Calculated properties

According to rev-vdW-DF2, the dissociation of adsorbed SiCl₃N(CH₃)₂ into adsorbed SiCl₂N(CH₃)₂ and Cl on the Si/Ti-terminated Ti₅Si₃(0001) surface (remark: the program warned about an electronic state; the saddle is mainly another motion than the bond's breaking) has a TS Si···Cl distance (bond cleavage) of 2.10 Å, a ν‡ (magnitude of the imaginary frequency, fixed slab) of 96 cm⁻¹, a net Bader charge of the adsorbate at the transition state of -0.20 e and a ZPE correction to the forward barrier of -0.02 eV. According to rev-vdW-DF2, the decomposition step of surface-bound cyclic C(CH₂CH₃)(SiCl)CHCHCHCH to cyclic C(CH₂CH₃)(Si)CHCHCHCH plus adsorbed Cl on Co/Si-terminated CoSi₂(110) has a TS Si···Cl distance (bond cleavage) of 2.83 Å, a ν‡ (magnitude of the imaginary frequency, fixed slab) of 54 cm⁻¹, a net Bader charge of the adsorbate at the transition state of -0.32 e and a ZPE correction to the forward barrier of -0.02 eV. At the rev-vdW-DF2 level, the elementary step SiCl₃OC(CH₃)(CHC(CH₃)(O))(ads) → SiCl₂OC(CH₃)(CHC(CH₃)(O))(ads) + Cl(ads) on ScSi(010) with Sc/Si termination, indexed with axes c < a < b (remark: it probably has a faster way to split) shows a TS Si···Cl distance (bond cleavage) of 2.21 Å, a ν‡ (magnitude of the imaginary frequency, fixed slab) of 133 cm⁻¹, a net Bader charge of the adsorbate at the transition state of -1.83 e and a ZPE correction to the forward barrier of -0.04 eV. At the rev-vdW-DF2 level, the reaction SiH3Cl* → SiH3* + Cl* on Ru/Si-terminated CsCl-type RuSi(110) precovered with 13.4 O per nm² (0.97 nm² cell) (remark: the layer has a lower arrangement that the search missed; the barrier may be too high, as the path starts above the reactants' lowest state; the surface itself rearranges; counts from the reactant's rearranged layer; the top may be too high, as its layer is in a higher form than the reactant's; may include a further rebuilding of the surface) shows a TS Si···Cl distance (bond cleavage) of 2.44 Å, a ν‡ (magnitude of the imaginary frequency, fixed slab) of 220 cm⁻¹, a net Bader charge of the adsorbate at the transition state of -0.17 e and a ZPE correction to the forward barrier of -0.02 eV.